Crystal, Space group, Functional, Result
orthorhombic YHf4N6, Cmcm, r2SCAN meta-GGA, electric field gradient Vzz at Y 10.2 ×10²¹ V/m²; (Vxx − Vyy)/Vzz at the Y site 0.48
rhombohedral Ba2Pd6BP, R-3m, r2SCAN meta-GGA, electric field gradient Vzz at Ba -3.29 ×10²¹ V/m²; (Vxx − Vyy)/Vzz at the Ba site 0.00; Ba quadrupolar coupling magnitude 18.8 MHz; position of the highest-frequency peak in the barium NQR spectrum 9.38 MHz; electric field gradient Vzz at B 0.59 ×10²¹ V/m²; (Vxx − Vyy)/Vzz at the B site 0.00
orthorhombic MoP2O8, P2_12_12, r2SCAN+rVV10, electric field gradient Vzz at Mo -8.17 ×10²¹ V/m²; (Vxx − Vyy)/Vzz at the Mo site 0.23; Mo quadrupolar coupling magnitude 4.35 MHz; position of the highest-frequency peak in the molybdenum NQR spectrum 1.29 MHz; electric field gradient Vzz at P -6.11 ×10²¹ V/m²; (Vxx − Vyy)/Vzz at the P site 0.51
trigonal AlPaTiO6, P-31c, r2SCAN meta-GGA, electric field gradient Vzz at Ti 1.49 ×10²¹ V/m²; (Vxx − Vyy)/Vzz at the Ti site 0.00; Ti quadrupolar coupling magnitude 8.88 MHz; position of the highest-frequency peak in the titanium NQR spectrum 1.90 MHz; electric field gradient Vzz at O -2.40 ×10²¹ V/m²; (Vxx − Vyy)/Vzz at the O site 0.64
monoclinic Hf3Ti2Al4, C2/m, r2SCAN meta-GGA, electric field gradient Vzz at Ti 2.65 ×10²¹ V/m²; (Vxx − Vyy)/Vzz at the Ti site 0.62; Ti quadrupolar coupling magnitude 15.8 MHz; position of the highest-frequency peak in the titanium NQR spectrum 3.25 MHz
hexagonal HfCrSi, P-62m, r2SCAN meta-GGA, electric field gradient Vzz at Hf -5.76 ×10²¹ V/m²; (Vxx − Vyy)/Vzz at the Hf site 0.09; Hf quadrupolar coupling magnitude 470 MHz; position of the highest-frequency peak in the hafnium NQR spectrum 101 MHz; electric field gradient Vzz at Cr 2.03 ×10²¹ V/m²; (Vxx − Vyy)/Vzz at the Cr site 0.31
MnWO4, P21/c, r2SCAN+U, electric field gradient Vzz at Mn 5.28 ×10²¹ V/m²; (Vxx − Vyy)/Vzz at the Mn site 0.55; Mn quadrupolar coupling magnitude 42.1 MHz; position of the highest-frequency peak in the manganese NQR spectrum 12.0 MHz; electric field gradient Vzz at W -46.8 ×10²¹ V/m²; (Vxx − Vyy)/Vzz at the W site 0.27
orthorhombic Sr2NiH6, Cmce, r2SCAN meta-GGA, electric field gradient Vzz at Sr -0.28 ×10²¹ V/m²; (Vxx − Vyy)/Vzz at the Sr site 0.37; Sr quadrupolar coupling magnitude 2.03 MHz; position of the highest-frequency peak in the strontium NQR spectrum 0.335 MHz; electric field gradient Vzz at Ni 2.82 ×10²¹ V/m²; (Vxx − Vyy)/Vzz at the Ni site 0.21
tetragonal KBaHI2, P4/nmm, r2SCAN+rVV10, electric field gradient Vzz at K 0.22 ×10²¹ V/m²; (Vxx − Vyy)/Vzz at the K site 0.00; K quadrupolar coupling magnitude 0.318 MHz; position of the highest-frequency peak in the potassium NQR spectrum 0.159 MHz; electric field gradient Vzz at Ba 6.16 ×10²¹ V/m²; (Vxx − Vyy)/Vzz at the Ba site 0.00
YbZn2P2, P-3m1, r2SCAN meta-GGA, electric field gradient Vzz at Zn 1.04 ×10²¹ V/m²; (Vxx − Vyy)/Vzz at the Zn site 0.00; Zn quadrupolar coupling magnitude 3.07 MHz; position of the highest-frequency peak in the zinc NQR spectrum 0.921 MHz; electric field gradient Vzz at P -0.86 ×10²¹ V/m²; (Vxx − Vyy)/Vzz at the P site 0.00
tetragonal SrIrGa, P4/nmm, r2SCAN meta-GGA, electric field gradient Vzz at Sr -2.79 ×10²¹ V/m²; (Vxx − Vyy)/Vzz at the Sr site 0.00; Sr quadrupolar coupling magnitude 20.6 MHz; position of the highest-frequency peak in the strontium NQR spectrum 3.43 MHz; electric field gradient Vzz at Ga 0.56 ×10²¹ V/m²; (Vxx − Vyy)/Vzz at the Ga site 0.00
rhombohedral Ag3Sc3HfTe8, R-3m, r2SCAN+rVV10, electric field gradient Vzz at Hf -4.41 ×10²¹ V/m²; (Vxx − Vyy)/Vzz at the Hf site 0.00; Hf quadrupolar coupling magnitude 359 MHz; position of the highest-frequency peak in the hafnium NQR spectrum 77.0 MHz